{"formula": "amorphous In-Zn oxide (In:Zn = 2:1)", "case": "O atom (bonded to 2 In and 2 Zn; 2.94 Å from the defect) at interstitial H (charge -1; as a hydroxyl; nearest metals Zn at 2.4 Å, Zn at 2.7 Å, Zn at 2.7 Å, In at 2.8 Å and In at 2.9 Å)", "xc": "r2SCAN", "remark": "not checked against measurements; a learned potential made the glass; it may ionize in a larger cell; metals trap two of the electrons, and in HSE06 such forms are almost never as stable as charge +1; includes a lasting rearrangement of the glass; without the cell's charged background, about 0.2 eV higher per unit of positive charge; with the core hole its sign may differ", "initial-state oxygen 1s core-electron binding energy minus its mean value in the film without defects [eV]": -0.07, "initial-state chemical shift of the O 1s XPS binding energy from the same atom's defect-free value [eV]": -0.33}
{"formula": "the reaction Al(N(CH3)2)* + H* → Al* + HN(CH3)2* on Al/Cu-terminated η2-CuAl(001) (axes b < c < a)", "xc": "harmonic transition-state theory on optB88-vdW//rev-vdW-DF2", "remark": "the same calculation in rev-vdW-DF2 missed its lab check on barriers; the saddle is only one stage's, and another may be higher; a lower path, on which other bonds change too, may exist; DFT didn't follow the whole path", "log10 of the forward rate constant in s⁻¹ at 200 °C, per site at unit coverages": -3.7, "log10 of the forward rate constant in s⁻¹ at 300 °C, per site at unit coverages": -0.6, "log10 of the forward rate constant in s⁻¹ at 400 °C, per site at unit coverages": 1.6, "log10 of the reverse rate constant in s⁻¹ at 300 °C, per site at unit coverages": 2.9}
{"formula": "amorphous Al2O3 with 7.2 OH per nm²", "case": "etch step *Al + *OH + HF(g) → *Al-F + H2O(g) (HF turning OH into H2O), 1.11 nm² cell", "xc": "HSE06-D3(BJ)//r2SCAN+rVV10", "remark": "not checked against measurements; a barrierless path may exist; a better way to the gas may need less; one patch of a glass that a learned potential made; other bonds change too; the surface is metastable, as it has a lower form", "Ea,overall (largest rise from any state to a later one, incl. desorption) [eV]": 0.90}
{"formula": "isolated slab with 6 metal-atom layers built from bulk ferroelectric Pca21 HfO2 in the (001) orientation", "case": "polar axis c, with 2 × (O added as a peroxide) on each face per 26 Å² cell, faces named by its polarization as cut", "xc": "PBEsol on r2SCAN+rVV10 geometries", "remark": "not checked against measurements; the film left that phase as it relaxed, and what it became depends on the search; rough, as the bare film leaves this phase", "energy to add oxygen from O2 to the adsorbate-free film as peroxide, per added atom (negative if downhill) [eV]": 0.187}
{"formula": "ZnO, layered hexagonal, buckling suppressed by constraint, cation-site dopants Na (4.17%) and Ga (4.17%)", "case": "0 GPa, Zn44Na2Ga2O48 quasirandom supercell, single configuration", "xc": "r2SCAN+rVV10", "cell volume divided by the number of cation sites [Å3]": 22.50, "c/a": 1.294}
{"formula": "O diffusion along the Σ5 (310)[001] symmetric tilt grain boundary in fcc Au", "xc": "PBEsol", "remark": "the same calculation in r2SCAN missed its lab check", "interstitial O migration energy along [001] [eV]": 0.23, "interstitial O migration energy along [1-30] [eV]": 0.69}
{"formula": "Pca2_1 Hf0.5Zr0.5O2(001) ferroelectric capacitor with Si-terminated CoSi2(001) electrodes under short-circuit boundary conditions", "case": "8 cation planes thick, ordered alloy, fluorite-type CoSi2 strained to fit the film, abrupt single-domain model, polarization counted from cubic fluorite, with 1 O added for each outermost cation at its top interface, polarized away from the top interface", "xc": "LDA on r2SCAN+rVV10 geometries", "remark": "not checked against measurements; the electrode is strained by up to 5.1%", "change in the top electron barrier on going from the stoichiometric to the off-stoichiometric interface [eV]": -0.08}
{"formula": "m-zirconia", "case": "pair made of Ti substituting for Zr and La substituting for Zr, charge -1, atom: Ti with 6 O at 1.81 to 2.16 Å, part of the defect", "xc": "PBEsol ΔSCF on r2SCAN geometries", "remark": "such values missed their lab check, which had only other elements", "Ti 2p XPS chemical shift vs. Ti on the Zr site (q = 0) [eV]": -0.29}
{"formula": "the aqueous reaction HF + SiF3(CH2F) → CH3F + SiF4", "case": "undissociated molecules at 1 mol/L in pure water, no explicit solvent", "xc": "ωB97M-V/C-PCM//B3LYP-D4", "remark": "checked against only a few measurements", "ΔG_rxn at 25 °C [kJ/mol]": -138.9}
{"formula": "a single W adatom on two layers of pseudomorphic Cu on Rh(111)", "xc": "transition-state theory on RPBE", "remark": "not checked against measurements; the adatom is metastable, as it's lower once it enters or rearranges the surface; it's partly embedded in the top layer; functionals disagree on its spin; the added element's arrangement is assumed; the prefactor is assumed, and may be tenfold off", "Γex per path for adatom exchange with a surface atom at 25 °C [s⁻¹]": 3.2e+08, "Γex per path for adatom exchange with a surface atom at 100 °C [s⁻¹]": 2.9e+09, "Γex per path for adatom exchange with a surface atom at 250 °C [s⁻¹]": 3.9e+10, "Γex per path for adatom exchange with a surface atom at 400 °C [s⁻¹]": 1.8e+11}
{"formula": "NH2/NH-terminated a-Si3N4 (4.3 NH2 nm⁻², 4.3 NH nm⁻²)", "case": "etch step (*N)3Si(OH) + H2O(g) → (*N)2Si(OH)2 + *NH (H2O breaking the Si-N back bond, with a neighbouring group of the surface as the proton's relay), cleavage of the 1.73 Å bond of the Si initially coordinated by O at 1.65 Å and N at 1.73, 1.78 and 1.79 Å, cell area 1.16 nm²", "xc": "r2SCAN+rVV10", "remark": "this method missed its lab check on barriers; a lower path may exist; its edge-sharing tetrahedra may be unusually reactive; one patch of a glass that a learned potential made; one site of one small amorphous model; the surface is metastable, as it has a lower form", "reaction barrier measured from the adsorbed initial state [eV]": 2.08, "energy of the transition state with respect to the infinitely separated reactants [eV]": 1.21, "backward barrier [eV]": 1.54}
{"formula": "GaN(0001), with three Cl for every four top Ga atoms", "case": "etch step *GaCl2 + *N + HF(g) + HF(g) → *GaCl2-F + *N-H + HF(g), where F is shared with Ga and Ga (HF splitting its H-F bond over GaCl2 and N, with a second HF as the proton's relay), 1.05 nm² cell", "xc": "RPBE//r2SCAN+rVV10", "remark": "not checked against measurements; a better way to the gas may need less; other bonds change too; the polar slab has an unscreened field; the product isn't quite the equation's", "desorption energy of the volatile product [eV]": -0.38}
{"formula": "α-AlF3(01-12) at its fivefold site", "case": "reaction Al(CF3COO)* + 2 F* → Al vacancy + AlF2(CF3COO)(g) at a top Al atom (originally bonded to 5 F), 1.92 nm² cell", "xc": "r2SCAN+rVV10", "remark": "not checked against measurements", "energy change on desorption of the etch product [eV]": 6.52}
{"formula": "SiCl4* on Si-terminated IrSi(011) (b < a < c) at a preadsorbed Ir coverage of 19.1 nm⁻²", "case": "in-plane cell area 1.57 nm²", "xc": "optB88-vdW//rev-vdW-DF2", "remark": "the same calculation in rev-vdW-DF2 missed its lab check on clean surfaces; the surface itself rearranges", "adsorption energy E_ads (negative = bound) [eV]": -0.71}
{"formula": "AlN(0001):H", "case": "reaction GaCl(g) + H* → GaHCl* (insertion in a surface bond) at a surface Al atom, three-quarters of the surface atoms H-terminated, A = 1.00 nm² per cell", "xc": "r2SCAN+rVV10", "remark": "other bonds change too", "R(Ga-Al) in the transition-state geometry, new bond [angstrom]": 2.91, "R(Ga-H) in the transition-state geometry, new bond [angstrom]": 1.52, "transition-state interatomic distance of the Al–H bond broken in the reaction [angstrom]": 2.64, "lower bound on ν‡ (imaginary mode, absolute value) [1/cm]": 877}
{"formula": "α-cristobalite SiO2(101) with 4.9 single silanols per nm²", "case": "band of the Si-O stretch of OH bonded to Si (mixed with the motion of the slab's own bonds; the lower in wavenumber of 2 such; 2 modes per cell) at the reacting site before the step O-HfCl3* + O → O-HfOCl2* + Cl (earlier: HfCl4 binds at O-H and loses Cl as HCl), 1.6 nm² cell", "xc": "rev-vdW-DF2", "⟨d⟩ of the stretching bonds [angstrom]": 1.645}